Computed values

CaCoSi4O10 (space group Ccce) / HSE06 / theoretical band gap 4.6 eV
Y2MnS4 (space group Cmc2_1) / HSE06 / theoretical band gap 2.1 eV
microcline KAlSi3O8 / HSE06 / theoretical band gap 6.8 eV
CsCaMn2Br8 (space group P-3) / HSE06 / theoretical band gap 0.0 eV
Ca7Sn6 (space group Pnma) / r²SCAN / theoretical band gap 0.0 eV
ScCo2AlC (space group Cmcm) / HSE06 / theoretical band gap 0.0 eV
TlBi2MnO6 (space group P1) / HSE06 / theoretical band gap 2.3 eV
RaGdCuO2(BO3) (space group P4bm) / HSE06 / theoretical band gap 2.8 eV
LiZrIrGe (space group F-43m) / HSE06 / theoretical band gap 2.3 eV
SrV(PO4)2 (space group P-1) / HSE06 / theoretical band gap 3.2 eV
Cs7O (space group P-6m2) / r²SCAN / theoretical band gap 0.0 eV
Ca2ZrIr4Ga3 (space group P-4m2) / r²SCAN / theoretical band gap 0.0 eV
Gd2Ge2O7 (space group C2/m) / HSE06 / theoretical band gap 5.8 eV
KAg2NiCl8 (space group P-1) / HSE06 / theoretical band gap 0.0 eV
Pb2CdO2Br2 (space group C2/m) / HSE06 / theoretical band gap 3.1 eV
Ac5NpN6 (space group C2/m) / HSE06 / theoretical band gap 0.0 eV
LiPm2IrO6 (space group P2_1/c) / HSE06 (remark: 4f levels left out) / theoretical band gap 1.5 eV
YNiGa2Al4 (space group P4/mmm) / r²SCAN / theoretical band gap 0.0 eV
Zr2AlSn3 (space group Amm2) / r²SCAN / theoretical band gap 0.0 eV
Na4PaF10 (space group P4/m) / r²SCAN / theoretical band gap 2.0 eV
KBa4Np3O12 (space group Im-3m) / HSE06 / theoretical band gap 3.1 eV
SrCu3Zr4O12 (space group Im-3) / HSE06 / theoretical band gap 3.7 eV
Cs2LiRuCl6 (space group P-3m1) / HSE06 / theoretical band gap 2.1 eV
ReTcS4 (space group P-1) / HSE06 / theoretical band gap 1.6 eV
NiPd3Se8 (space group C2/m) / HSE06 / theoretical band gap 0.0 eV
EuHI (space group P4/nmm) / HSE06 / theoretical band gap 2.6 eV
Fe7Ni5P4 (space group P1) / r²SCAN / theoretical band gap 0.0 eV
KGeH (space group P2_1/m) / r²SCAN+rVV10 / theoretical band gap 0.8 eV
C32H36FeN4 (space group P-1) / r²SCAN+rVV10 / theoretical band gap 0.6 eV
AcFePdH6 (space group P-6m2) / HSE06 / theoretical band gap 0.0 eV
RbUMoO6 (space group Imma) / HSE06 / theoretical band gap 0.3 eV
Fr2B12H12 (space group Fm-3) / HSE06 / theoretical band gap 6.2 eV